DFT results

1:2 ordered perovskite barium magnesium tantalum oxide(01-12) surface by r2SCAN+rVV10 → semilocal EA 1.93 eV, IE (semilocal DFT) 5.81 eV
HoSbO4 in P-1, (001) surface by r2SCAN → surface energy 1.2 J m-2
KBiO2 in C2/c, gap: HSE06, wavelength: 589, thickness: 500 by r2SCAN with independent particles and HSE06's gap, at 589 nm → sub-direct-gap refractive index n(589 nm) 2.06, refractive-index anisotropy Δn at 589 nm (when below the direct energy gap) 0.193
MnCr2Se4 in C2/m by r2SCAN → maximum on-site magnetic moment 4.30 μB, saturation magnetisation μ_0M_s 0.00 T, FM stabilisation energy against the most favourable competing order -8 meV per magnetic atom
Bi8ReAs7S24 in P1 by r2SCAN+rVV10 → K0 27 GPa
Pt2Mo-type VNi2 in Immm by r2SCAN → density 8.40 g/cc, decomposition energy (negative if stable) -11 meV per atom, cohesive energy 4.86 eV/atom, density of states at the Fermi level 0.82 per eV per atom
MgZn4Te5 in P3m1, point defect Li_i by r2SCAN+rVV10 (remark: may include the filling of a band) → E_bind (single Li interstitial) -0.51 eV, insertion voltage for a single Li atom -0.51 V
Tc3Mn4Ga2 in P-1, (010) surface by r2SCAN → surface energy 1.9 J m-2
Hf2NiAl3 in P6_3/mmc by r2SCAN → density 8.54 g/cc, decomposition energy (negative if stable) 18 meV per atom, cohesive energy 5.27 eV/atom, density of states at the Fermi level 0.67 per eV per atom
Nb3V(130) surface in Cmcm by r2SCAN → surface energy 2.4 J m-2
Nb3N2(11-20) surface in R-3c by r2SCAN → work function 3.4 eV
HgZn7Te8O32 in C2 by r2SCANh → calculated band gap 1.9 eV
Ho3SnSe2(01-12) surface in P-3m1 by r2SCAN+rVV10 → surface energy 0.8 J m-2
LaGaSi in I4_1md by r2SCAN+rVV10 → elongation ratio of the Wulff shape 1.05, Wulff shape flatness 1, surface energy weighted by Wulff facet area fractions 1.167 J m-2, formation energy of a 5 nm nanoparticle -0.620 eV/atom, Wulff crystal sphericity 0.94
CaLaMgTaO6 in Pc by r2SCAN → density 6.47 g/cc, decomposition energy (negative if stable) -23 meV per atom, cohesive energy 6.67 eV/atom
zirconium nickel stannide half-Heusler by r2SCAN → E_form -0.8 eV/atom